Q: What does r2SCAN meta-GGA give for BaTa10C9 (No. 123)?
A: The volume is 14.6 Å³ per atom.

Task: estimate the r2SCAN meta-GGA result for Ba3TiIr2O9 (P63/mmc).
Answer: shear modulus 66 GPa and Young's modulus 173 GPa

Task: estimate the r2SCAN+rVV10 result for the (11-20) surface plane of HfTi3S6 (No. 148).
Answer: surface energy 1.00 J/m²

Task: estimate the r2SCAN meta-GGA result for the (010) surface of CaRu2B2 (Fddd).
Answer: surface energy 1.76 J/m²

Q: What does r2SCAN+rVV10 give for Cr4SeS3 (No. 139)?
A: The shear modulus is 52 GPa and the Young's modulus is 132 GPa.

Q: What does HSE06 hybrid DFT give for Ca2Mg2ThGe3O12 (No. 122)?
A: The calculated band gap is 4.97 eV.

Task: estimate the r2SCAN+rVV10 result for Na2(BH4)Cl (P-3m1).
Answer: volume 12.0 Å³ per atom

Task: estimate the r2SCAN meta-GGA result for Lu2Sn2O7 (Fd-3m).
Answer: electronic permittivity by r2SCAN 4.04

Q: What does r2SCAN meta-GGA give for Fe5Co6Ga (No. 71)?
A: The bulk modulus is 203 GPa.

Q: What does r2SCAN+rVV10 give for Cu2MgGeSe4 (No. 121)?
A: The bulk modulus is 66 GPa.

Task: estimate the r2SCAN+rVV10 result for Cs3CuSi2Te2S4 (C2/c).
Answer: bulk modulus 17 GPa

Task: estimate the r2SCAN with independent particles and HSE06's gap, at 589 nm result for SnGeO4 (No. 60) (gap: HSE06, wavelength: 589, thickness: 500).
Answer: refractive index at 589 nm, if that lies below the direct gap 1.97 and birefringence at 589 nm, if that lies below the direct gap 0.041

Q: What does HSE06 without spin-orbit coupling, at 300 K give for Cd7InP16 (P1) (carriers: holes)?
A: The density-of-states mass of the holes in HSE06 without spin-orbit coupling is 1.06 mₑ.

Task: estimate the r2SCAN meta-GGA result for the (103) surface plane of LuCo2B2 (No. 139) (NM calculation).
Answer: surface energy 2.30 J/m²

Task: estimate the r2SCAN+U result for La2WO6 (No. 147).
Answer: formation energy -3.27 eV per atom
In the lab, La2WO6 (phase not stated) shows a formation enthalpy of -2807 kJ/mol.

Task: estimate the r2SCAN meta-GGA result for Mg2TaN3 (No. 15).
Answer: magnetic moment 0.00 μB per atom

Q: What does r2SCAN+rVV10 give for MgIn2SeS3 (No. 12)?
A: The volume is 22.8 Å³ per atom.

Task: estimate the r2SCAN+rVV10 result for MgCd2P2 (No. 164).
Answer: bulk modulus 69 GPa

Q: What does r2SCAN meta-GGA give for the (10-11) surface plane of YZr2 (No. 191)?
A: The adsorption energy of whole CH4 in r2SCAN is -0.20 eV.

Task: estimate the r2SCAN+D3 result for Ca2ZrSnN4 (No. 13).
Answer: density 5.49 g/cm³ and energy above competing phases 51 meV/atom

Task: estimate the r2SCAN+rVV10 result for SiOS3 (No. 144).
Answer: volume 23.2 Å³ per atom

Q: What does r2SCAN meta-GGA give for In2Zr8N9 (No. 187)?
A: The formation energy is -1.57 eV per atom.

Task: estimate the r2SCAN meta-GGA result for ZnBeSe2 (No. 26).
Answer: formation energy -0.87 eV per atom

Task: estimate the r2SCAN meta-GGA result for the (101) surface of AlF3 (P4/nmm).
Answer: ionization energy 9.41 eV